Calculated properties

baddeleyite (ZrO2), silicon-for-zirconium substitution next to an yttrium-for-zirconium substitution (Si_Zr–Y_Zr), charge 0, spin 1/2, about C1 symmetry, nucleus: Zr with 7 O at 2.05 to 2.27 Å, 2.27 Å from the atom with the most spin by HSE06 (remark: a lower, rearranged state exists; the isotropic part is numerically unsure by about 3 MHz; the isotropic part lacks core polarization) => isotropic ⁹¹Zr HFCC 6.18 MHz
ordered Hf0.5Zr0.5O2 [Pc, monoclinic], aluminum-for-zirconium substitution next to a nitrogen-for-oxygen substitution (Al_Zr–N_O), polar orthorhombic phase, Hf and Zr in alternate (001) planes, charge +1, spin 1/2, on the O site with 1 Hf and 2 Zr at a mean 2.11 Å, about C1 symmetry, nucleus: Zr with 7 O at 2.09 to 2.31 Å, 3.13 Å from the atom with the most spin by HSE06 (remark: the isotropic part is numerically unsure by about 3 MHz; the isotropic part lacks core polarization) => isotropic ⁹¹Zr HFCC -16.6 MHz